DFT results

| Formula | lab value | Method | Cell parameter a [angstrom] | Mass per unit volume [g/cm3] | Mean nearest-neighbour distance [angstrom] | Shortest Ru–neighbor distance in the first coordination shell [angstrom] | Maximum first-shell bond length around ruthenium [angstrom] |
|---|---|---|---|---|---|---|---|
| CsCl-type ruthenium monosilicide | a = 2.909 Å (CsCl type), density = 8.5 g/cm³ (β, B2) | PBEsol | 2.911 | 8.698 | 2.521 | 2.521 | 2.521 |